DFT results

## LaNiCu2 [R-3m], on the lattice of SrNiCu2
WC results
near-Fermi-level density of states (DOS, window half-width ≈ 0.2 eV): 0.900 states/eV per atom
mean magnitude of the group velocity on the Fermi surface: 2.672 10⁵ m/s

## Sb2TlO4F [C2/m]
GGA-PBEsol results
calculated density: 7.799 g/cm3
average distance from each atom to its closest neighbor: 2.214 angstrom
a: 10.61 angstrom
lattice constant b: 3.483 angstrom
cell length c: 6.624 angstrom
conventional-cell β: 112.5 °

## GaAlN2 [P3m1]
PET-OMAD-S (machine-learned potential) results
atomic volume: 10.9 A^3/atom

## CdHgSe2 [P4/mmm]
r²SCAN results
near-Fermi-level density of states (DOS, window half-width ≈ 0.2 eV): 0.300 states/eV per atom
mean magnitude of the group velocity on the Fermi surface: 5.447 10⁵ m/s

## AgZn2AlSe4 [I-42m]
r2SCAN+D3(BJ) results
effective mass of electrons: 0.14 mₑ

## CaMg2PAs [P3m1]
r²SCAN results
formation enthalpy: -1.14 eV per atom

## ZrTe [P-6m2]
r²SCAN results
near-Fermi-level density of states (DOS, window half-width ≈ 0.2 eV): 0.155 states/eV per atom
mean magnitude of the group velocity on the Fermi surface: 3.159 10⁵ m/s

## CoVO3 [R-3]
GGA-PBEsol results
remark: doubtful
atomic volume: 9.3 A^3/atom

## ScAlN2 [P4/nmm]
r²SCAN results
Hill-averaged shear modulus GH: 176.2 GPa
VRH Young's modulus: 419.5 GPa
single-crystal elastic constant C11: 465.6 GPa
single-crystal elastic constant C12: 46.84 GPa
single-crystal elastic constant C13: 143.6 GPa

## TiNb5W2Al4 [I4mm], +2.4% shear strain between [110] and [001]
mTASK results
near-Fermi-level density of states (DOS, window half-width ≈ 0.4 eV): 0.611 states/eV per atom

## LaAu2Si2 [I4/mmm]
r2SCAN+SOC results
near-Fermi-level density of states (DOS, window half-width ≈ 0.2 eV): 0.269 states/eV per atom

## D022 VNi3
MEAM (force field) results
minimum optical phonon frequency ω_min at the Γ point (imaginary modes negative): 128.8 cm-1

## Co5Ni [P4/mmm], on the lattice of Rh5Ni
HSE results
calculated bandgap: 0.00 eV

## BaGaInS4 [P4/nbm]
HSE results
calculated bandgap: 3.46 eV

## CaZn3SeTe3 [R3m]
PET-MAD-S 1.6+D3(BJ) (machine-learned potential) results
atomic volume: 29.7 A^3/atom

## orthorhombic CrB, +0.75% shear strain between [001] and [010]
HSE results
calculated bandgap: 0.00 eV
expt.: unstrained CrB (orthorhombic, Bf type, Cmcm): band gap 0 eV (metallic, no gap)

## AlWN3 [P21/m]
HSE results
calculated smallest valence-to-conduction band gap at the same k-point: 3.160 eV

## Al5PAs4 [Imm2]
GGA-PBEsol results
remark: without LO-TO splitting
ω_max(Γ): 420 cm-1

## SrZnAsI [R-3m]
vdW-DF3-opt1 results
atomic volume: 29.0 A^3/atom

## MgSc2Pd3 [P4/mmm]
r²SCAN results
atomic volume: 17.2 A^3/atom

## CeNI [P4/nmm]
LDA+SOC results
atomic volume: 23.0 A^3/atom

## rutile HfO2, +2% biaxial strain in the (001) plane, other dimensions held
r²SCAN results
energy difference ΔE with respect to the unstrained lattice: 14.09 meV/atom
average in-plane normal stress (+ tensile, − compressive): 9.051 GPa

## V4ZnC2P [P-6m2], on the lattice of V4AlC2P
PBEsol+DMFT results
maximum long-time d-shell magnetic moment in the paramagnetic phase: 0.145 Bohr magnetons
largest instantaneous d-shell moment m_inst: 1.803 Bohr magnetons
quasiparticle mass enhancement: 1.210

## Ra2Be4As3P [Amm2]
PET-MAD-S 1.6 (machine-learned potential) results
aggregate shear-wave velocity VS: 2.475 km s⁻¹
elastic-constant Debye temperature TD: 298.0 K